amorphous phase of InGaZnO₄ (270 K/ps quench), O atom (bonded to 2 In and 1 Ga; 2.52 Å from the defect) at an O vacancy holding two H (charge 0; as two H on metals; the missing O was bonded to 2 In and 2 Ga; nearest metals Ga at 1.8 Å, In at 2.1 Å, Ga at 2.4 Å, In at 2.5 Å and In at 3.6 Å) by r²SCAN (remark: not checked against measurements; a learned potential made the glass; with the core hole its sign may differ) -> ΔEB(O 1s, initial state) with respect to the pristine-film O average 0.11 eV, O 1s binding energy shift without final-state effects, relative to the same atom in the absence of the defect -0.37 eV